{"formula": "Pt2SnY(10-10)", "sg": "#194", "case": "7.8 Å thick film", "xc": "PBEsol", "average DOS within approximately ±0.2 eV of the Fermi level [states/eV per atom]": 0.699}
{"formula": "IrNdSi3(100)", "sg": "#107", "case": "6.3 Å thick film", "xc": "PBEsol", "average DOS within approximately ±0.2 eV of the Fermi level [states/eV per atom]": 1.189, "spin polarization near EF [%]": 65.92, "highest spin magnetic moment among all atomic sites [Bohr magnetons]": 3.282}
{"formula": "PuIr2Si2", "sg": "P4/nmm", "case": "(100) surface, 6.1 Å film", "xc": "PBEsol", "remark": "not the ground state", "average DOS within approximately ±0.2 eV of the Fermi level [states/eV per atom]": 2.216, "spin polarization near EF [%]": 79.17, "highest spin magnetic moment among all atomic sites [Bohr magnetons]": 5.079}
{"formula": "GeHfNb2", "case": "slab cut parallel to the (001) plane, thickness ≈ 8 Å, indices referred to the ordered cell, V substituted for the outermost Nb", "xc": "r²SCAN", "average DOS within approximately ±0.2 eV of the Fermi level [states/eV per atom]": 0.941}